DFT results

We ran DFT-HSE06 on a neutral Sr interstitial in Sr5InGa5 (space group P-6m2) (33-atom cell, from the pure elements) (remark: doubtful: it includes the strain energy of another functional's geometry) and found that its ΔEf is 2.89 eV.
We ran DFT-PBEsol on the neutral Vac(Zr) defect (site 4 of 4) in HfZr4TiN6 (space group Pm) (pure-element reservoirs, 24-atom supercell) and found that its ΔEf is 3.55 eV.
We ran DFT-PBEsol on the neutral Mg(Zn) defect (site 1 of 2) in MgZnO2 (space group P-42_1m) (pure-element reservoirs, 32-atom supercell) and found that its ΔEf is -2.29 eV.
We ran PET-OMat-S (machine-learned potential) on the neutral Cs(Ag) defect in Cs2AgAs (space group Cmcm) (pure-element reservoirs, 32-atom supercell) and found that its ΔEf is 1.56 eV.
We ran MACE-MPA-0 (machine-learned potential) on the neutral H(i) defect in Pt5S5Se3Te2 (space group P3m1) (pure-element reservoirs, 45-atom supercell) (remark: doubtful: it includes the strain energy of another functional's geometry) and found that its ΔEf is 0.63 eV.
When a neutral Si vacancy in Ta4AlSi (space group P4/mcc) (24-atom cell, from the pure elements) is calculated with WC (remark: doubtful: it includes the strain energy of another functional's geometry), the ΔEf is 3.57 eV.
When a neutral Zr vacancy in Zr2V3Ir (space group P63/mmc) (36-atom cell, from the pure elements) is calculated with DFT-r2SCAN, the ΔEf is 5.00 eV.
When a neutral F vacancy (site 1 of 9) in Li3VF6 (space group C2/c) (60-atom cell, from the pure elements) is calculated with r2SCAN+rVV10, the ΔEf is 5.52 eV.
We ran SevenNet-l3i5 (machine-learned potential) on the neutral Zn(Ag) defect in Zr4AgZn (space group P4/mmm) (pure-element reservoirs, 24-atom supercell) and found that its ΔEf is 0.00 eV.
We ran DFT-r2SCAN on the neutral Vac(Ti) defect (site 4 of 5) in Ti5NbC3N3 (space group P3m1) (pure-element reservoirs, 48-atom supercell) and found that its ΔEf is 5.34 eV.
We ran DFT-r2SCAN on a neutral Li interstitial in SiGe (space group Pmmn) (32-atom cell, Ge-rich) and found that its ΔEf is 0.30 eV.
When the neutral Vac(Pt) defect in PtPd3In4 (space group R3) (pure-element reservoirs, 32-atom supercell) is calculated with DFT-r2SCAN, the ΔEf is 1.31 eV.
When a neutral Mg vacancy (site 1 of 2) in SrMg4La5 (space group P4/mmm) (40-atom cell, from the pure elements) is calculated with PET-MAD-S 1.6 (machine-learned potential), the ΔEf is 1.11 eV.
When the neutral Vac(W) defect (site 2 of 3) in TaW3Mo3N7 (space group Cm) (pure-element reservoirs, 42-atom supercell) is calculated with DFT-r2SCAN, the ΔEf is -1.84 eV.
When the neutral Vac(Zr) defect (site 1 of 3) in Zr5SnSb2 (space group C2/c) (pure-element reservoirs, 32-atom supercell) is calculated with r2SCAN+SOC (remark: doubtful: it includes the strain energy of another functional's geometry), the ΔEf is 1.71 eV.
We ran DFT-r2SCAN on the neutral Va(Pd) defect (site 2 of 5) in VPd12Ag3 (space group P4/mmm) (pure-element reservoirs, 32-atom supercell) and found that its ΔEf is 1.09 eV.